{"formula": "CsIn(CO3)2", "sg": "R-3", "xc": "r²SCAN", "effective mass of conduction electrons within the a–b plane [mₑ]": 0.62, "electron effective mass along the c axis [mₑ]": 6.9}
{"formula": "Cs3Nd2SmS6", "sg": "C2/m", "xc": "r2SCAN+rVV10", "electron effective mass m_e* along the a direction [mₑ]": 0.46, "conduction-band effective mass along b [mₑ]": 0.46, "electron effective mass perpendicular to the ab plane [mₑ]": 0.60}
{"formula": "Ba3OS2", "sg": "P-3m1", "xc": "r2SCAN+rVV10", "effective mass of conduction electrons within the a–b plane [mₑ]": 0.46, "electron effective mass along the c axis [mₑ]": 0.49}
{"formula": "CoSbO2I", "sg": "P2_1/m", "xc": "r2SCAN+U+rVV10", "electron mass in a direction 7° away from the perpendicular to the b–c plane [mₑ]": 3.6, "conduction-band effective mass along b [mₑ]": 13, "m_e* (7° from [001]) [mₑ]": 15}